First-principles data

At the HISS level, the (010) facet of monoclinic Zr2Ti3Ge4 (P21/c, No. 14) (10.3 Å thick film) shows a work function of 3.2 eV. According to GAM, the (010) facet of orthorhombic CoPt3Ni2 (Cmmm, No. 65) (5.7 Å thick film) (remark: doubtful: it includes the strain energy of another functional's geometry) has a surface energy of 2.0 J/m2. According to MGGAC, the (11-20) facet of hexagonal NbRuGe (P-6m2, No. 187) (10.6 Å thick film) has a work function of 4.5 eV. According to SCAN, a neutral Sb self-interstitial in trigonal BaMoSbO6 (P312, No. 149) (27-atom simulation cell, with respect to the elemental phases) (remark: doubtful: it includes the strain energy of another functional's geometry) has a formation energy of 4.7 eV. At the r2SCAN level, a Ge-for-Nb substitution in 211 MAX phase Nb2AlC (1 of 16 replaced) shows a density of states within about 0.4 eV of the Fermi level of 0.365 states/eV per atom. According to r2SCAN, F substituting for O (1-fold site) in RbInMo2O8 (P-3m1) (1 in 24) (remark: doubtful: differences from other cells or methods may come from unequal k-meshes, smearings or other settings) has a largest spin moment on one atom of 0.436 μB. At the r2SCAN level, the (110) facet of tetragonal Ti2NbCN2 (I4/mmm, No. 139) (8.6 Å thick film) shows a work function of 3.1 eV. According to r2SCAN, the (11-20) facet of rhombohedral MoNi2Si3 (R3m, No. 160) (5.6 Å thick film) has a mean distance to the nearest neighbour of 2.299 Å, a distance between the film's outermost nuclei of 3.977 Å and a shortest distance between two atoms of 2.239 Å. According to PBEsol+D3(BJ), the (010) facet of orthorhombic TeSe (P212121, No. 19) (13.1 Å thick film) (remark: doubtful: it includes the strain energy of another functional's geometry) has a surface energy of 0.6 J/m2. According to MACE-MPA-0 (machine-learned potential), a neutral Pd-on-Ge antisite in tetragonal LaPdMnGe2 (I-4m2, No. 119) (25-atom simulation cell, with respect to the elemental phases) has a formation energy of 0.7 eV. According to PBEsol, neutral interstitial C in tetragonal ScPd2In7 (I4/mmm, No. 139) (30-atom simulation cell, with respect to the elemental phases) has a formation energy of 1.9 eV. At the PET-OMat-S (machine-learned potential) level, ZrVSe4 (P2/m) (remark: doubtful: it includes the strain energy of another functional's geometry) shows a formation energy of -1.0 eV/atom. At the LDA level, CsTlTe (P3m1) shows a volume of 41 Å³/atom. According to PBEsol, hexagonal PtAg3 (P-6m2, No. 187) has a formation energy of 0.0 eV/atom. At the MACE-MPA-0 (machine-learned potential) level, S substituting for Te (next to 3 Ge and 3 Sb) in GeSb2Se2Te2 (Cm) (1 in 12) (remark: doubtful: it includes the strain energy of another functional's geometry) shows a substitution energy of 0.0 eV. According to LDA, a sheet of Ge2SbS3 (P21/m) (2 layers) has a density of states within about 0.2 eV of the Fermi level of 0.169 states/eV per atom.